thermal ALD of HfSi on Si-terminated HfSi(210) (axes b < c < a) from Hf(CH3O)(MeCp)2(CH3), then SiH2Cl2, doses: 10 Pa for 2 s then 100 Pa for 10 s, with 5 s purges
functional: a mean-field microkinetic model on r2SCAN+rVV10//rev-vdW-DF2 (worse than guessing on published processes)
remark: this model missed its lab check; the model has no sink for the precursor's carbon, so any that stays limits growth; no growth of HfSi, with solid SiC favoured; that may be false, as this functional puts deposition too far uphill
net Hf atom uptake per ALD cycle at 100 °C: 0.00 atoms/nm²
net Si atom uptake per ALD cycle at 100 °C: 0.00 atoms/nm²
net Hf atom uptake per ALD cycle at 200 °C: 0.00 atoms/nm²
net Si atom uptake per ALD cycle at 200 °C: 0.00 atoms/nm²
net Hf atom uptake per ALD cycle at 300 °C: 0.00 atoms/nm²
net Si atom uptake per ALD cycle at 300 °C: 0.00 atoms/nm²